Calculated properties

Q: What does LDA give for V substituting for Nb in NbWS4 (space group P-6m2) (1 in 4)?
A: The density of states within about 0.4 eV of the Fermi level is 0.375 states/eV per atom, the net spin moment of the cell is 0.002 μB and the largest spin moment on one atom is 0.001 μB.

Q: What does PBE give for a neutral missing niobium atom in a sheet of NbS2 (36-atom cell)?
A: The density of states within about 0.4 eV of the Fermi level is 0.300 states/eV per atom.

Task: estimate the PBE result for magnesium replacing zinc in CuZn (space group R-3m) (1 in 16).
Answer: density of states within about 0.4 eV of the Fermi level 0.271 states/eV per atom

Q: What does PBE give for HfVO4 (space group Cmmm)?
A: The density of states within about 0.4 eV of the Fermi level is 0.413 states/eV per atom, the spin polarisation near the Fermi level is 98.13 % and the largest spin moment on one atom is 1.028 μB.

Q: What does PBE give for alpha-Sn?
A: The density of states within about 0.4 eV of the Fermi level is 0.080 states/eV per atom and the highest zone-centre vibration of the computed cell is 174.9 cm⁻¹.

Task: estimate the revPBE+D3(BJ) result for a neutral Ag vacancy (next to 1 Bi, 3 In and 10 Li) in Li4Ag2InBi (space group R3m) (32-atom cell).
Answer: density of states within about 0.4 eV of the Fermi level 0.266 states/eV per atom

Q: What does PBE give for HfTiV2O8 (space group C222)?
A: The density of states within about 0.4 eV of the Fermi level is 0.421 states/eV per atom, the spin polarisation near the Fermi level is 95.54 % and the largest spin moment on one atom is 1.149 μB.

Q: What does r2SCAN give for a neutral missing selenium atom (6-fold site) in Ti3Se4 (space group P6_3/m) (28-atom cell)?
A: The density of states within about 0.4 eV of the Fermi level is 0.631 states/eV per atom.

Q: What does r2SCAN give for HfTi5N6 (space group P-1)?
A: The density of states within about 0.4 eV of the Fermi level is 0.395 states/eV per atom.

Q: What does PBEsol give for Si6C5Ge (space group Pmm2)?
A: The density of states within about 0.4 eV of the Fermi level is 0.082 states/eV per atom.

Task: estimate the PBEsol result for a neutral N vacancy (next to 6 Ti) in HfTi2N3 (space group P-3m1) (24-atom cell).
Answer: density of states within about 0.4 eV of the Fermi level 0.406 states/eV per atom

Q: What does PBEsol give for germanium replacing silicon in D88 Ti5Si3 (16.7% Ge)?
A: The density of states within about 0.4 eV of the Fermi level is 0.693 states/eV per atom.